When K2TaSbO6 (space group P4/mmm) is calculated with PET-MAD-S 1.6 (machine-learned potential), the cell volume per atom is 13 Å³/atom.

When NaBiF6 (space group Fm-3m) (on the lattice of NaSbF6) is calculated with rev-vdW-DF2, the CBM effective mass is 0.93 mₑ.

We ran PET-MAD-S 1.6 (machine-learned potential) on Ti4C3N (space group #221) and found that its wavenumber of the lowest-lying optical phonon at the Brillouin zone centre (negative if imaginary) is 252.7 cm^-1.

We ran r2SCAN+rVV10 on ordered SnSe1.25Te0.75 (space group #8) and found that its calculated band-gap energy is 0.0 eV.

When Ge2SiC (space group #156) (ε_biax = -1.5% in the (0001) plane) is calculated with LDA, the mean carrier speed at the Fermi energy is 5.466 10⁵ m/s, the elastic strain energy is 5.239 meV/atom and the half-trace of the in-plane stress tensor (compression negative) is -3.139 GPa.

When IrRh intermetallic (space group #47) is calculated with r2SCAN, the average DOS within approximately ±0.2 eV of the Fermi level is 1.079 states/eV per atom.

When a sheet of PtTe2 is calculated with HSE06, the valence band maximum below the vacuum level is 5.2 eV.

When ordered W0.25Mo0.75C (space group #25) (ε_biax = +1.6% in the (001) plane) is calculated with SevenNet-0 (machine-learned potential), the cell volume per atom is 11 Å³/atom.